Computed values

Formula & Space group & System & Method & Remark & Result \\
\hline
tetragonal CaTiO₃ perovskite & - & +1.5% axial strain along [110] at fixed cross-section & MACE-MPA-0 (machine-learned potential) & without LO-TO splitting & highest Γ-point phonon frequency 803 cm^-1 \\
ThCuPO & P4/nmm & -2% biaxial strain in the (110) plane & HSE06 hybrid DFT & - & DOS within ~0.2 eV of EF 0.019 states/eV per atom \\
Hf₃SiC & #63 & (001) biaxial strain, ε = -0.8% & r2SCAN meta-GGA & - & DOS within ~0.2 eV of EF 0.477 states/eV per atom; E_strain 2.227 meV/atom; average in-plane normal stress (+ tensile, − compressive) -2.714 GPa \\
strontium hafnium zirconium oxide Sr₃HfZrO₇ & #107 & at the lattice parameters of Sr₃HfTiO₇ & r2SCAN meta-GGA & - & mh* (harmonic average over directions) 1.356 m0 \\
ruthenium indium boride Ru₃In₂B₂ & #65 & - & optB88-vdW & - & V/N 13.6 Å³/atom \\
palladium platinum silicide PdPtSi₂ & #99 & - & HSE06 hybrid DFT & - & DOS within ~0.2 eV of EF 0.132 states/eV per atom \\
Mn3Co5Pd2 & P3m1 & - & mTASK & - & DOS within ~0.2 eV of EF 0.654 states/eV per atom; spin polarisation near the Fermi level -58.67 %; maximum atom-resolved spin moment 4.062 Bohr magnetons \\
CaIrPb2 & Cmcm & +1% biaxial strain in the (001) plane & GGA-PBEsol & - & V/N 23.9 Å³/atom \\
Sc2TiC2 & C2/m & - & LAK & doubtful: it includes the strain energy of another functional's geometry & enthalpy of formation -0.60 eV per atom \\
C₆Br₈O₄ & #2 & under 3 GPa pressure & HSE06+D3 & - & theoretical minimum vertical band gap 3.087 eV \\
CsPbGeO₃F & #187 & - & r2SCAN meta-GGA & doubtful & average electron effective mass 0.87 m0 \\
scandium selenide Sc₆Se₅ & #12 & - & HSE12s+SOC & - & theoretical band gap 0.00 eV \\
intermetallic Zr₆RuCd₂ & #189 & - & HSE06 hybrid DFT & without LO-TO splitting & highest Γ-point phonon frequency 202 cm^-1 \\
HoBi₂O₄I & #123 & - & mBEEF & - & magnetic moment per atom 0.50 μ_B/atom \\
Ru5Co3 & Im-3m & - & PBEsol+SOC & doubtful & magnetic moment per atom 0.80 μ_B/atom \\
MgHg₇S₄Se₄ & #156 & (112̄0) biaxial strain, ε = -1.2% & r2SCAN meta-GGA & - & V/N 27.2 Å³/atom \\